Calculated properties

r2SCAN predicts that beryllium at the cobalt position (Be_Co) in ε-CoSi (1 out of 16) has a substitution energy of 1.75 eV.

PBEsol predicts that Hf substituting for Ti in TiPd2 [I4/mmm] (1 in 9) has a substitution energy of -0.43 eV.